Simulation summary

Within r2SCAN, LaAl3S6 (R3) is found to have a hole mass (harmonic mean over directions) of 0.589 m_e, a shear modulus (Hill average) of 31.74 GPa, a Young's modulus (Hill average) of 83.62 GPa, a Poisson's ratio (Hill average) of 0.318, a longitudinal speed of sound in a polycrystal of 5.804 km/s and a transverse speed of sound in a polycrystal of 3.002 km/s.
AgAl$_5$Se$_8$ (#111) was studied in PBEsol, where its hole mass (harmonic mean over directions) equals 0.814 m_e, its shear modulus (Hill average) equals 18.65 GPa, its Young's modulus (Hill average) equals 47.99 GPa, its elastic constant C11 equals 61.72 GPa, its elastic constant C12 equals 40.34 GPa and its elastic constant C13 equals 24.95 GPa.
Within PBEsol, HgZn2Se3 (Cc) is found to have a hole mass (harmonic mean over directions) of 0.103 m_e, a shear modulus (Hill average) of 23.03 GPa, a Young's modulus (Hill average) of 61.26 GPa, a Poisson's ratio (Hill average) of 0.330 and a longitudinal speed of sound in a polycrystal of 3.743 km/s.
Within r2SCAN, MgAl$_2$GeO$_6$ (#15) is found to have a hole mass (harmonic mean over directions) of 1.663 m_e.